DFT results

crystal & space group & system & method & remark & computed band gap [eV] & expt. \\
\hline
CN6O & Pnma & at 2 GPa & rev-vdW-DF2 & - & 3.31 & - \\
trigonal SnGeSi10 & P3m1, trigonal & - & LDA & - & 0.00 & - \\
tetragonal YCo2Ga2 & I4/mmm, tetragonal & - & r2SCAN & - & 0.00 & - \\
orthorhombic TcPt3O6 & Cmmm, orthorhombic & - & SOGGA & - & 0.00 & - \\
monoclinic MgTi2N & C2/m, monoclinic & - & HSE06 & - & 0.00 & - \\
rhombohedral Na3TaSeTe3 & R3m, rhombohedral & - & MVS & - & 1.42 & - \\
monoclinic AlSiTe3 & C2/m, monoclinic & - & HSE06+D3(BJ) & - & 1.70 & - \\
orthorhombic Ti5NbRu6 & Immm, orthorhombic & - & vdW-DF3-opt1 & - & 0.00 & - \\
rhombohedral In4SbAs3Ge4S4 & R3m, rhombohedral & - & PBEsol & - & 0.00 & - \\
monoclinic In2Ga2SSe3 & Pm, monoclinic & -2.4% (001) biaxial strain & HSE06+D3 & - & 2.06 & - \\
PtNi2Ge4 & R-3m & -1.2% biaxial strain in the (0001) plane & HSE06 & - & 0.00 & - \\
tetragonal Cu5Zn4Pb & P4/mmm, tetragonal & - & LDA (VWN) & - & 0.00 & - \\
CF4 phase II & - & P = 1 GPa & LDA & - & 12.10 & - \\
tetragonal InGa2BP4 & P-4m2, tetragonal & - & r2SCAN & - & 0.70 & - \\
tetragonal CoCu6Al & P4/mmm, tetragonal & - & SOGGA & - & 0.00 & - \\
orthorhombic CSe2 & Pna2_1, orthorhombic & - & r2SCAN+rVV10 & - & 2.42 & - \\
trigonal GaAl3SbAs3 & P3m1, trigonal & - & HSE06 & - & 0.71 & - \\
orthorhombic ordered Sn0.4Ge0.3Si0.3 & Imm2, orthorhombic & -4.5% (001) biaxial strain & LDA & - & 0.00 & - \\
NbCo & P2/m & - & LDA & - & 0.00 & - \\
monoclinic Fe5Al & C2/m, monoclinic & spin-restricted & TASK & - & 0.00 & - \\
orthorhombic CoGaAl2 & Cmcm, orthorhombic & -2% (010) biaxial strain & HSE06 & - & 0.00 & - \\
trigonal NaMgAsI6 & P312, trigonal & - & HSE06 & - & 3.01 & - \\
C3H6N8 & P-1 & at 1 GPa & r2SCAN+D3(BJ) & - & 4.31 & - \\
trigonal CdTiSeO6 & P-31c, trigonal & - & mBJ & - & 3.33 & - \\
trigonal CdZn5O6 & P3m1, trigonal & lattice fixed to that of CuZn5O6 & HSE06 & - & 1.66 & - \\
tetragonal Ti2IrSi2 & P4/mbm, tetragonal & - & HSE06 & - & 0.00 & - \\
monoclinic MgVS2 & C2/m, monoclinic & - & HSE06 & - & 2.64 & - \\
triclinic Cu3P2O8 & P-1, triclinic & - & r2SCAN & not the ground state & 0.91 & - \\
Fr2NiF6 & Fm-3m & -0.75% biaxial strain in the (001) plane & HSE06 & - & 4.43 & - \\
orthorhombic Rb2TlAs & Amm2, orthorhombic & - & CAM-B3LYP & - & 2.81 & - \\
monoclinic SrCF & C2/m, monoclinic & - & GW (G0W0 from HSE06) & - & 6.65 & - \\
L10 TiAl & - & under uniaxial strain of +1% in the [001] direction & HSE06 & - & 0.00 & unstrained TiAl (phase not stated): band gap 0 eV (metallic, no gap) \\